r²SCAN run on orthorhombic Ag3GeF8 (C222) finished: magnetic moment = 0.08 μB/atom
r2SCAN+U run on Na3Cu(NO3)(P2O7)·3H2O (P21/m) finished: magnetic moment = 0.00 μB/atom
r2SCAN+rVV10 run on monoclinic K2Pu3Cl8 (C2/m) finished: magnetic moment = 1.38 μB/atom
r2SCAN+U run on orthorhombic LiSrLa3MnO8 (Amm2) finished: magnetic moment = 0.00 μB/atom